DFT results

Task: estimate the GGA-PBEsol result for a neutral O vacancy in LiMnO2 (space group Fddd) (32-atom cell, from the pure elements).
Answer: E$_{form}$ 4.12 eV

Task: estimate the r2SCAN+D3(BJ)-ATM result for neutral interstitial In in AlIn$_3$P$_2$As$_2$ (space group C2) (32-atom cell, from the pure elements) (remark: doubtful).
Answer: E$_{form}$ 3.99 eV